Computed values

detailed balance with unit sticking on r2SCAN+rVV10//rev-vdW-DF2 run on POF3 adsorbed on the Rh (211) facet (remark: the same calculation in rev-vdW-DF2 missed its lab check on binding energies; some starts fell apart, so it may be short-lived; the slab's lower magnetic state isn't used) finished: log10(kd/s⁻¹) for desorption at 200 °C = 6.0, log10(kd/s⁻¹) for desorption at 300 °C = 7.8, log10(kd/s⁻¹) for desorption at 400 °C = 9.1
DD-PBE0 run on low-density amorphous InGaZnO4 (5.24 g/cm³) with an O vacancy, average of all samples (remark: a learned potential made the glass; not checked against measurements) finished: percolation threshold energy for long-range hopping above the most stable site, charge state +2 = 1.76 eV
DFT (PBEsol) run on Pca2₁ HfO2 with 12.5% Te on the cation sites, stress-free, one Hf28Te4O64 SQS, most favourable unconstrained ferroelectric reversal path identified in a cell of 32 f.u. (remark: not checked against measurements) finished: barrier height for polarization switching = 57.2 meV per formula unit
transition-state theory on r2SCAN+rVV10 run on clean Cu(111), reaction Ru(tmm)(CO)3 → Ru(CO)3* + tmm* (Ru(tmm)(CO)3 = tricarbonyl(trimethylenemethane)ruthenium) at a full inhibitor layer of 2,2,6,6-tetramethyl-3,5-heptanedione (enol) (bound by Hthd → C11H19O2* + ½ H2; 1.3 per nm²), A = 1.48 nm², P = 10 Pa (remark: not checked against measurements; from a constrained structure, not a true saddle; the inhibitors move aside, over an unknown barrier; the top may be a constrained point on the way into the layer; with estimated vibrations) finished: log₁₀ of the net reaction rate per surface site (s⁻¹) at 150 °C, side reactions ignored = -3.3, log₁₀ of the net reaction rate per surface site (s⁻¹) at 250 °C, side reactions ignored = -2.7, log₁₀ of the net reaction rate per surface site (s⁻¹) at 350 °C, side reactions ignored = -2.5
optB88-vdW//r2SCAN+rVV10 run on clean TiN (100) facet, reaction [C4H9S]* + WF6 → F* + [C4H9S]WF5 at a full inhibitor layer of butanethiol (bound by BuSH → C4H9S* + ½ H2; 5.6 per nm²), lateral cell area: 1.78 nm² (remark: not checked against measurements; other bonds change too; the reference layer relaxed to a lower form) finished: E(separated products) − E(separated reactants) = 1.18 eV
scalar-relativistic Hartree-Fock run on an isolated pair of neutral Se and Ir atoms, lowest electronic state found, relative to the separate atoms (remark: not checked against measurements; lacks spin-orbit coupling, which matters here) finished: potential energy of interaction with the atoms 1.1 Å apart = 132.1 eV, potential energy of interaction with the atoms 1.2 Å apart = 82.97 eV, potential energy of interaction with the atoms 1.3 Å apart = 51.83 eV, potential energy of interaction with the atoms 1.4 Å apart = 32.06 eV, potential energy of interaction with the atoms 1.5 Å apart = 19.50 eV, potential energy of interaction with the atoms 1.6 Å apart = 11.55 eV
hybrid DFT (HSE06) run on (Li, Si)-codoped w-GaN with Li on 2.08% and Si on 4.17% of cation sites, cell and ions relaxed to zero stress, single Ga45Si2LiN48 SQS cell (remark: not checked against measurements) finished: piezoelectrically stiffened longitudinal sound velocity along the c axis = 8.20 km s⁻¹
r2SCAN (VASP) run on cubic silicon (Si) (space group Fd-3m, No. 227), interstitial O at the intrinsic stacking fault on (111), charge state 0 finished: net atomic charge of O from Bader analysis, lowest-energy site in the fault = -1.7 e, minimum O–Si separation for the most stable site within the fault = 1.610 Å, shortest nearest-neighbour distance d(O–Si) at a site remote from the fault = 1.609 Å, V_rel (far from the fault) = 12.5 Å3
DD-r2SCAN run on beta-silicon nitride (space group P63/m, No. 176), S(N) center, N site in a shell of 3 Si, mean radius 1.74 Å, charge states -2 and -3 with net moments of 1 μB and 0 μB respectively, the -2 state being metastable (remark: it has rearranged away from the named sites; one charge is never the lowest (negative U); a lower electronic state was found; such barriers missed their lab check, and real ones can be far lower) finished: classical electron trapping barrier from configuration-coordinate potential energy curves, defect charge -2 before capture = 0.16 eV, Marcus barrier height for electron trapping at the defect with charge -2 = 0.11 eV, hole capture barrier from Marcus theory (initial charge state -3) = 2.19 eV
r2SCAN+rVV10//PBE0-D3(BJ) run on gas-phase reaction Al(CH3CH(CH2)CH3)2(iPr-amd) → Al(CH3CH(CH2)CH3)(iPr-amd) + CH3CH(CH2)CH3, iPr-amd: N,N'-diisopropylacetamidinate (remark: not checked against measurements) finished: ΔrH(298 K) = 312.2 kJ/mol
r2SCAN+rVV10 run on initially bare Ru(0001), after adsorbing 15.9 Cl per nm², 0.76 nm² cell (remark: a rebuilt layer, which a real surface needn't reach; from a provisional projection) finished: average Cl–Ru ICOHP of added Cl bonded to 1 Ru = -3.78 eV, ICOBI_avg (Cl–Ru) for added Cl with 1 Cl–Ru bonds = 0.71
HSE06 on r2SCAN+rVV10 geometries run on Si-doped wurtzite AlN with Si on 6.25% of cation sites and charge-compensating vacancies on 2.08% of cation sites, stress-free, one Al44Si3N48 SQS, most favourable unconstrained ferroelectric reversal path identified in a cell of 48 f.u. finished: calculated Eg (at the transition state) = 4.11 eV